| crystal | symmetry | case | method | remark | result |
|---|---|---|---|---|---|
| aqueous cleavage of the Sn-O bond of Sn(OH)3-OIn(OH)2(H2O) (a cluster model of an oxide of In, Ga, Zn or Sn, such as IGZO or ITO) by acid hydrolysis with H3O⁺ | - | 3 further explicit waters, etchant at 1 mol/L, hydrolysis | PBE0-D3(BJ)/SMD//B3LYP-D4 | this method missed its lab check; the metal has fewer neighbors than in many solids, so may react far more easily than its film; the metal may hold too few waters; ωB97M-V's barriers on metals are below measured ones; forms with a further bridge, which can be much lower, were left out | maximum Gibbs energy rise from the reactants or any minimum to a later transition state at 25 °C 48.1 kJ mol⁻¹; log10 k (Eyring, per bond, k in s⁻¹, 25 °C, 1 M etchant) 4.4 |
| Ruddlesden-Popper Ba4Zr3O10 | - | (001) film at -2% biaxial strain, space group Cmce, the ideal Ruddlesden-Popper cell's axes a ≤ b | DFT-LDA | not checked against measurements; the Ruddlesden-Popper cell can't hold tilts that may lower it | lattice parameter a 4.067 Å; lattice parameter b 4.067 Å; lattice parameter c 30.302 Å; volume per formula unit 250.64 Å^3; mean angle subtended at a shared anion by adjacent octahedral cations 168.6 degrees |
| wurtzite gallium nitride | #186 | B dopant on a Ga site complexed with a Fe dopant on a Ga site (BGa–FeGa), charge 0, C1 symmetry, local vibrational mode: the 3rd highest of 7 | r2SCAN meta-GGA | may lie within the host's longitudinal optical band | harmonic vibrational wavenumber 754 1/cm; harmonic vibrational frequency with the defect's ¹¹B replaced by ¹⁰B 767 1/cm |
| N on O's site in a stack of amorphous Al2O3 between Ru(0001) electrodes | - | 5.6 Å from the electrode's outer plane at interface 1, in the amorphous Al2O3, at a site bonded to 3 Al, 10.5×10¹³ per cm² | r2SCAN meta-GGA | one site in one model | charge state of the defect when the electrode sets the Fermi level -1 e; defect-induced gain in Bader electrons of the electrode -0.33; atoms-in-molecules (AIM) net charge on the nitrogen atom -2.46 e; length of the shortest bond formed by the N atom, with Al 1.890 Å |
| hexagonal lanthana | #164 | Ni dopant on a La site (NiLa), charge -2, spin 1/2, about C1 symmetry, nucleus: O with 4 La at 2.32 to 2.69 Å, 3.36 Å from the atom with the most spin | HSE06 hybrid DFT | - | oxygen-17 hyperfine interaction tensor eigenvalue closest to zero -1.45 MHz; ¹⁷O principal hyperfine coupling constant (middle by magnitude) -1.50 MHz; principal component of A(¹⁷O) with the largest absolute value -6.46 MHz; core spin-polarisation contribution to A_iso(¹⁷O) 1.18 MHz |
| AlCl4 adsorbed on Al/Ru-terminated RuAl(110) | - | - | r2SCAN+rVV10//rev-vdW-DF2 | the same calculation in rev-vdW-DF2 missed its lab check; some starts fell apart, so it may be short-lived; the slab's lower magnetic state isn't used | formation energy w.r.t. Al(s) + HCl(g) + H2(g) -6.60 eV |
| MoO2Br2* → MoO2Br* + Br* on H-precovered, Si-terminated Mo3Si(110) (14.8 H/nm²) | - | 1.35 nm² cell | harmonic transition-state theory on RPBE//rev-vdW-DF2 | the barrier may be too high, as the path starts above the reactants' lowest state; the layer rearranges into a higher form than its reference, and a lower one may exist; may be too fast, as any rise to the separated fragments isn't counted | base-10 logarithm of the reaction probability per incident gas molecule at 300 °C, if not blocked by the layer -7.8 |
| TaI5 on Si-terminated TaSi2(10-12) with 13.8 H atoms per nm² preadsorbed | - | 1.53 nm² cell | rev-vdW-DF2 | - | net charge of the adsorbed species by Bader analysis -0.05 e; ΔΦ (after minus before adsorption) 0.27 eV; highest-frequency harmonic mode of the adsorbate 200 1/cm |
| wurtzite Al0.67Sc0.33N(0001) capacitor with short-circuited Mo(110) electrodes | - | 8 cation planes thick, ordered alloy with zigzag chains of the rarer cation, bcc Mo strained to fit the film, single domain, with 1/3 F added for each outermost cation at its top interface, polarized toward the top interface, at the interface that the polarization points away from | r2SCAN+rVV10 | not checked against measurements | interface distance d from the film's terminal cations to the electrode's first atomic layer 2.55 Å; intralayer buckling of the electrode's 1st layer 0.29 Å; Bader charge per unit area of the electrode half nearer the interface 3.37 e/nm²; average net Bader charge of the outermost N in the film -2.01 e; maximum protrusion of film nitrogen beyond the film's outermost cations 0.87 Å |
| bare TiN(100) surface | - | C atom (in C6H18HfN3; bonded to 3 H and N; one of 6 alike) of the adsorbed product of the step Hf(NMe2)4 → Hf(NMe2)3* + NMe2*, coverage 0.86 per nm² | RPBE ΔSCF on r2SCAN+rVV10 geometries | not checked against measurements; the program warned about the relaxation's electronic state; the product may have lower forms; the hole is probably overscreened in this small cell | core-level C 1s binding-energy shift (relative to C bonded to 3 H and N in gaseous Hf(NMe2)4, a mean over 8 such atoms, after adding the adsorbate-free surface's work function) -1.63 eV |
| unpassivated Si(100) reconstructed into asymmetric dimers with p(2×2) periodicity | - | band of the bend of CH bonded to two C and Hf (mixed with the C-C stretch of CH bonded to two C and Hf; the 3rd highest in wavenumber of 6 such; one mode per cell) at the reacting site after the step HfCp(NMe2)3 → Hf(C5H5)(NMe2)2* + NMe2*, 1.2 nm² cell | r2SCAN+rVV10 | the product may have lower forms | relative contribution of the named vibration to the band 76 % |
| corundum (aluminum oxide) | - | C dopant on an O site complexed with an Y dopant on an Al site (CO–YAl), charge -1, spin 1/2, about C1 symmetry | PBEsol on HSE06 geometries | - | total aluminum spin population 0.04 electrons; total carbon spin population 0.72 electrons; total oxygen spin population 0.17 electrons; total yttrium spin population 0.07 electrons |
| hafnon (hafnium silicate) | - | Ni dopant on a Si site (NiSi) | HSE06 hybrid DFT | less sure for a partly filled d or f shell; a lower state may be missing; the host's gap may be too narrow; this method missed its lab check | (2-/3-) defect level above the top of the valence band 6.81 eV; (2-/3-) defect level below the bottom of the conduction band 0.43 eV |
| zinc-blende gallium arsenide | - | C dopant on an As site complexed with Li in an interstitial position (C_As–Li_i), charge 0, atom: C with 4 Ga at 2.08 to 2.10 Å and 1 Li at 2.21 Å, part of the defect | PBEsol ΔSCF on r2SCAN geometries | such values missed their lab check; one k-point can split like atoms by about 0.3 eV | ΔEB(C 1s) relative to C_As (q = -1) 0.44 eV |
| Zr adatom on Ir(100) | - | - | RPBE | the same calculation in r2SCAN+rVV10 missed its lab check on metal adatoms | E_ads (vs. isolated atom, negative = bound) -7.965 eV |
| periclase (magnesium oxide) | - | Ti dopant on a Mg site complexed with H in an interstitial position (Ti_Mg–H_i), charge -1, C3v symmetry, local vibrational mode: the 2nd highest of 2, 2-fold degenerate | r2SCAN meta-GGA | - | harmonic vibrational wavenumber 1621 1/cm; harmonic frequency with the defect's H replaced by D 1165 1/cm |
| initially bare Cu(111) after adding 9.1 Cl per nm² | - | one impact of a neutral 15 eV Ar atom, incident along the normal, on a line that passes 0.84 Å from Cl 1.6 Å above the top and 0.17 Å from Cu 0.4 Å below the top, slab at 0 K, depths below the host's highest atom, negative above it | r2SCAN molecular dynamics | one trajectory, not a mean | projectile depth after 53.9 fs -2.26 Å; projectile depth after 70.5 fs -2.07 Å; projectile depth after 102.9 fs -1.92 Å; projectile depth after 145.6 fs -2.16 Å; projectile depth after 203.7 fs -3.40 Å; projectile depth after 257.3 fs -4.76 Å |
| InGaZnO4 (IGZO) | #10 | Ir dopant on a Ga site (IrGa), Ga and Zn ordered in rows, charge 0, spin 1, about Cs symmetry, nucleus: In with 6 O at 2.16 to 2.25 Å, 3.72 Å from the atom with the most spin | DD-PBE0 on HSE06 geometries | the isotropic part lacks core polarization | Fermi contact hyperfine parameter a of ¹¹⁵In 2.98 MHz; axial component of the ¹¹⁵In hyperfine tensor, (A∥ − a_iso)/2 0.43 MHz |
| aqueous cleavage of the Hf-O bond of HfF3-OSi(OH)3 (a cluster model of a silicate of Hf) by water | - | 3 further explicit waters, in pure water, hydrolysis | r2SCAN-D4/SMD//B3LYP-D4 | this method missed its lab check; the metal has fewer neighbors than in many solids, so may react far more easily than its film; the metal may hold too few waters; ωB97M-V's barriers on metals are below measured ones; forms with a further bridge, which can be much lower, were left out | maximum Gibbs energy rise from the reactants or any minimum to a later transition state at 25 °C 57.0 kJ mol⁻¹; log₁₀(k_TST/s⁻¹) per bond (pure H₂O, 25 °C) 2.8 |
| the reaction cyclo[C(CH2CH3)(SiH2)CHCHCHCH]* → cyclo[C(CH2CH3)(SiH)CHCHCHCH]* + H* on Co/Si-terminated CoSi2(110) | - | - | harmonic transition-state theory on RPBE//rev-vdW-DF2 | no saddle was found on the path | log10 of the rate constant of the forward reaction in s⁻¹ at 200 °C 12.0; log10 of the rate constant of the forward reaction in s⁻¹ at 300 °C 12.3; log10 of the rate constant of the forward reaction in s⁻¹ at 400 °C 12.6; log10 of the reverse reaction rate per site in s⁻¹ at unit coverages and 300 °C 12.8 |
| bare Ru(0001) | - | band of the skeletal bend at N bonded to two C and two Ru (mixed with the rock of CH3 bonded to N; the higher in wavenumber of 2 such; one mode per cell) at the reacting site after the step Ta(NMe2)5 → Ta(NMe2)4* + NMe2*, 1.0 nm² cell | rev-vdW-DF2 | not checked against measurements; the product may have lower forms | per-cell infrared absorption intensity for light polarized normal to the surface 0.0 km/mol |
| wurtzite aluminum nitride | - | aluminum monovacancy (V_Al), charge -3 | r2SCAN + T-matrix | not checked against measurements; the defect's scattering is probably a little low; a charged defect's resonance can depend on the cell's size; a lower structure may have been missed; this charge state may not be the stable one | f_res,min from the phonon scattering phase shifts, sharp or broad resonance 4.0 THz |
| 4H-silicon carbide | #186 | P dopant on a Si site complexed with a Si vacancy (PSi–VSi), on the hexagonal site of Si and the quasi-cubic site of Si, net spin 3 μB at charge 0 and 2 μB at charge -1, in a metastable form at charge -1 | DD-r2SCAN | the spin is unsure | (0/1-) defect level above the top of the valence band 2.01 eV; (0/1-) defect level below the bottom of the conduction band 1.49 eV |
| amorphous Ta2O5 with 4.7 OH per nm² | - | surface O atom (bonded to Ta, and to Zr of the adsorbate; accepting an H bond from O; 1.2 Å below the adsorbate-free surface's top heavy atom) beside the adsorbed product of the step O-H* + Zr(NMe2)4 → O-Zr(NMe2)3* + HNMe2, coverage 0.79 per nm² | HSE06 ΔSCF on r2SCAN+rVV10 geometries | its lab check passed, but had no case like this; one small patch, and a learned potential made the glass; the surface is metastable, as it has a lower form; the product may have lower forms | EB(O 1s) (adsorbate-free surface E_vac = 0, calibrated to one experimental line) 534.66 eV; ΔEB(O 1s) relative to the substrate line -0.66 eV |